DFT results

Within DFT (PBEsol), Co impurity at the hcp-Ru Σ13(31-40)[0001] STGB (one solute atom per 0.83 nm²) (remark: only its sign in r2SCAN was checked against measurements) is found to have a Rice-Wang change in the work of separation per solute atom (negative if embrittling) (solute at its most stable site on either fracture surface) of 0.00 eV.
MoO2Cl2 adsorbed on a full inhibitor layer of butylphosphonic acid (bound by BuPO3H2 + OH* → PC4H10O3* + H2O; 3.4 per nm²), less one molecule per cell, on OH-terminated amorphous SiO2 (4.1 OH nm⁻²) (1.45 nm² cell, gas at 10 Pa) was studied in transition-state theory on rev-vdW-DF2//r2SCAN+rVV10 (remark: not checked against measurements; one patch of a glass that a learned potential made; the slab has a lower form; with estimated vibrations), where its log10 of the equilibrium fractional coverage by the intact molecule, ignoring reactions (400 °C) equals -6.1.